Compound & Symmetry & Method & Elastic constant C33 [GPa] & Elastic constant C44 [GPa] & Poisson's ratio (Hill average) & Vickers hardness (empirical estimate) [GPa] & Longitudinal speed of sound in a polycrystal [km/s] & Transverse speed of sound in a polycrystal [km/s] \\
\hline
In₂NP & #156 & PBEsol & 169.8 & 26.67 & 0.340 & 4.668 & 4.744 & 2.337 \\